Computed values

- amorphous Ga-Zn oxide (Ga:Zn = 1:5), Zn atom (bonded to 4 O; 3.52 Å from the defect) at an O vacancy (charge 0; the missing O was bonded to 4 Zn; nearest metals Zn at 1.3 Å, Zn at 1.7 Å, Zn at 1.8 Å, Zn at 2.9 Å and Zn at 3.5 Å): HSE06 on r2SCAN geometries (remark: such values missed their lab check; a learned potential made the glass; the sign means little, as η is near 1) ⁶⁷Zn quadrupolar coupling constant C_Q -12.7 MHz
- amorphous gallium zinc oxide with an atomic Ga:Zn ratio of 2:1, Zn atom (bonded to 4 O at 1.92 to 1.96 Å), pristine structure from quench run 7: LAK on r2SCAN geometries (remark: such values missed their lab check; a learned potential made the glass) ⁶⁷Zn quadrupolar coupling constant C_Q 25.2 MHz
- amorphous gallium zinc oxide with an atomic Ga:Zn ratio of 1:1, Zn atom (bonded to 4 O at 1.96 to 2.01 Å), pristine structure from quench run 7: LAK on r2SCAN geometries (remark: such values missed their lab check; a learned potential made the glass) ⁶⁷Zn quadrupolar coupling constant C_Q -7.7 MHz
- amorphous In-Ga-Zn oxide (In:Ga:Zn = 2:1:3), Zn atom (bonded to 4 O; 3.12 Å from the defect) at an O vacancy holding one H (charge -1; as H on metal; the missing O was bonded to 2 In, 1 Ga and 1 Zn; nearest metals In at 2.0 Å, In at 2.2 Å, Zn at 2.5 Å, Ga at 3.0 Å and Zn at 3.1 Å): LAK on r2SCAN geometries (remark: such values missed their lab check; a learned potential made the glass; metals trap two of the electrons, and in HSE06 such forms are almost never as stable as charge +1) ⁶⁷Zn quadrupolar coupling constant C_Q 30.4 MHz
- amorphous In-Ga-Zn-O (In:Ga:Zn = 1:3:6), Zn atom (with a share of the trapped electrons; neighbours O at 1.98, 2.04 and 2.18 Å; nearest metal Ga at 2.61 Å; 1.67 Å from the defect) at an O vacancy (charge 0; the missing O was bonded to 1 Ga and 3 Zn; nearest metals Ga at 1.6 Å, Zn at 1.7 Å, Zn at 1.8 Å, Zn at 2.7 Å and Zn at 3.0 Å): LAK on r2SCAN geometries (remark: such values missed their lab check; a learned potential made the glass) ⁶⁷Zn quadrupolar coupling constant C_Q 18.1 MHz, EFG tensor asymmetry 0.67
- amorphous In-Ga-Zn-O (In:Ga:Zn = 5:1:6), Zn atom (bonded to 4 O; 3.73 Å from the defect) at interstitial H (charge -1; as H on metal; nearest metals Zn at 1.6 Å, Zn at 1.9 Å, In at 2.0 Å, Zn at 2.2 Å and In at 3.4 Å): DFT-r2SCAN (remark: such values missed their lab check; a learned potential made the glass; usually not the lowest form at this charge) ⁶⁷Zn quadrupolar coupling constant C_Q 15.1 MHz, EFG tensor asymmetry 0.58
- amorphous indium zinc oxide with an atomic In:Zn ratio of 1:2, Zn atom (bonded to 4 O and 1 H; to 5 O without the defect; 1.91 Å from the defect) at an O vacancy holding two H (charge +2; as one H on metal and a hydroxyl; the missing O was bonded to 2 In and 2 Zn; nearest metals In at 2.1 Å, Zn at 2.1 Å, Zn at 2.4 Å, In at 2.8 Å and Zn at 3.0 Å): DFT-r2SCAN (remark: such values missed their lab check; a learned potential made the glass) ⁶⁷Zn quadrupolar coupling constant C_Q 8.9 MHz, EFG tensor asymmetry 0.14
- amorphous In-Ga-Zn-O (In:Ga:Zn = 1:3:2), Zn atom (bonded to 5 O; 3.56 Å from the defect) at an O vacancy (charge 0; the missing O was bonded to 1 In, 2 Ga and 1 Zn; nearest metals In at 1.6 Å, Ga at 2.0 Å, Zn at 2.1 Å, Ga at 2.2 Å and Zn at 3.6 Å): HSE06 on r2SCAN geometries (remark: such values missed their lab check; a learned potential made the glass) ⁶⁷Zn quadrupolar coupling constant C_Q -18.4 MHz
- amorphous In-Zn oxide (In:Zn = 1:1), Zn atom (bonded to 4 O; 3.49 Å from the defect) at interstitial H (charge -1; as H on metal; nearest metals In at 1.8 Å, In at 2.7 Å, Zn at 2.9 Å, In at 2.9 Å and Zn at 3.5 Å): LAK on r2SCAN geometries (remark: such values missed their lab check; a learned potential made the glass; the structure isn't a minimum in HSE06; usually not the lowest form at this charge) ⁶⁷Zn quadrupolar coupling constant C_Q 25.5 MHz
- amorphous In-Zn oxide (In:Zn = 1:5), Zn atom (bonded to 4 O; 3.27 Å from the defect) at an O vacancy (charge 0; the missing O was bonded to 4 Zn; nearest metals Zn at 1.7 Å, Zn at 1.8 Å, Zn at 1.9 Å, Zn at 2.1 Å and Zn at 3.2 Å): LAK on r2SCAN geometries (remark: such values missed their lab check; a learned potential made the glass; it may ionize in a larger cell) ⁶⁷Zn quadrupolar coupling constant C_Q 30.4 MHz
- amorphous gallium zinc oxide with an atomic Ga:Zn ratio of 1:2, Zn atom (bonded to 4 O; 2.60 Å from the defect) at interstitial H (charge -1; as a hydroxyl; nearest metals Zn at 2.5 Å, Ga at 2.5 Å, Zn at 2.6 Å, Ga at 2.7 Å and Zn at 2.8 Å): HSE06 on r2SCAN geometries (remark: such values missed their lab check; a learned potential made the glass; it may ionize in a larger cell; metals trap two of the electrons, and in HSE06 such forms are almost never as stable as charge +1) ⁶⁷Zn quadrupolar coupling constant C_Q 13.8 MHz
- amorphous In-Ga-Zn-O (In:Ga:Zn = 1:1:4), Zn atom (bonded to 4 O; 3.28 Å from the defect) at an O vacancy holding one H (charge +1; as H on metal; the missing O was bonded to 1 Ga and 2 Zn; nearest metals Ga at 1.8 Å, Zn at 2.1 Å, Zn at 2.8 Å, Zn at 3.2 Å and Zn at 3.3 Å): DFT-r2SCAN (remark: such values missed their lab check; a learned potential made the glass) ⁶⁷Zn quadrupolar coupling constant C_Q -16.1 MHz, EFG tensor asymmetry 0.81
- amorphous In-Ga-Zn-O (In:Ga:Zn = 1:2:1), Zn atom (bonded to 5 O at 1.93 to 2.18 Å), pristine structure from quench run 8: r2SCAN with semicore states (remark: such values missed their lab check; a learned potential made the glass) ⁶⁷Zn quadrupolar coupling constant C_Q -18.1 MHz
- amorphous In-Zn oxide (In:Zn = 2:1), Zn atom (bonded to 4 O; 3.17 Å from the defect) at an O vacancy holding two H (charge +2; as one H on metal and a hydroxyl; the missing O was bonded to 4 In; nearest metals In at 2.1 Å, In at 2.3 Å, In at 2.3 Å, In at 2.7 Å and Zn at 3.7 Å): LAK on r2SCAN geometries (remark: such values missed their lab check; a learned potential made the glass) ⁶⁷Zn quadrupolar coupling constant C_Q 28.0 MHz
- amorphous In-Ga-Zn-O (In:Ga:Zn = 1:1:2), Zn atom (bonded to 4 O; 3.22 Å from the defect) at an O vacancy with one H 3.1 Å away (charge -1; as H on metal; the missing O was bonded to 1 In, 1 Ga and 2 Zn; the metals nearest to the vacant site are In at 1.7 Å, In at 2.1 Å, Zn at 2.2 Å, Ga at 2.7 Å and Zn at 3.2 Å): DFT-r2SCAN (remark: such values missed their lab check; a learned potential made the glass; metals trap two of the electrons, and in HSE06 such forms are almost never as stable as charge +1; includes a lasting rearrangement of the glass) ⁶⁷Zn quadrupolar coupling constant C_Q 13.8 MHz, EFG tensor asymmetry 0.28
- amorphous In-Ga-Zn-O (In:Ga:Zn = 2:1:2), Zn atom (bonded to 5 O; to 4 O without the defect; 2.65 Å from the defect) at interstitial H (charge -1; as a hydroxyl; nearest metals Zn at 2.6 Å, Zn at 2.7 Å, In at 2.7 Å, Ga at 3.0 Å and Zn at 3.2 Å): DFT-r2SCAN (remark: such values missed their lab check; a learned potential made the glass; it may ionize in a larger cell; metals trap two of the electrons, and in HSE06 such forms are almost never as stable as charge +1; includes a lasting rearrangement of the glass) ⁶⁷Zn quadrupolar coupling constant C_Q -19.9 MHz, EFG tensor asymmetry 0.65